First-principles data

When Ca2MnPtO6 (space group C2/m) is calculated with r2SCAN+U, the formation energy is -2.15 eV per atom.
When hexagonal gadolinium polonide (GdPo) (space group P-6m2) is calculated with r2SCAN+rVV10, the formation energy is -1.28 eV per atom.
When trigonal CaBiIrO6 (space group P-31c) is calculated with DFT-r2SCAN, the formation energy is -1.37 eV per atom.
We ran r2SCAN+rVV10 on monoclinic Rb3PaU2Se6 (space group C2/m) and found that its formation energy is -1.59 eV per atom.
When rhombohedral YMg2Ag4Zn (space group R-3m) is calculated with DFT-r2SCAN, the formation energy is -0.17 eV per atom.
We ran DFT-r2SCAN on orthorhombic La2Co3Ge5 (space group Ibam) and found that its formation energy is -0.53 eV per atom.
We ran DFT-r2SCAN on tetragonal Ba2Pd4GeAs3 (space group P-4m2) and found that its formation energy is -0.80 eV per atom.
When monoclinic K2Be3Se4 (space group P2/c) is calculated with DFT-r2SCAN, the formation energy is -1.12 eV per atom.
When rhombohedral CaY3Ir8 (space group R3m) is calculated with DFT-r2SCAN, the formation energy is -0.80 eV per atom.
We ran DFT-r2SCAN on monoclinic Sc4Ni3C5 (space group C2/m) and found that its formation energy is -0.40 eV per atom.
When LaPd4Zn (space group Cmmm) is calculated with DFT-r2SCAN, the formation energy is -0.75 eV per atom.
When Y5RhAu4 (space group P4/mmm) is calculated with DFT-r2SCAN, the formation energy is -0.90 eV per atom.
When ScMg2ZrAg2Au2 (space group P-4m2) is calculated with DFT-r2SCAN, the formation energy is -0.47 eV per atom.
When tetragonal TiV2Sb (space group P4_2/mmc) is calculated with DFT-r2SCAN, the formation energy is -0.31 eV per atom.
When rhombohedral Ba8RhAs3Br4 (space group R-3m) is calculated with r2SCAN+rVV10, the formation energy is -1.70 eV per atom.
We ran DFT-r2SCAN on tetragonal ordered Ta0.8Nb0.2W (space group P4/mmm) and found that its formation energy is -0.09 eV per atom.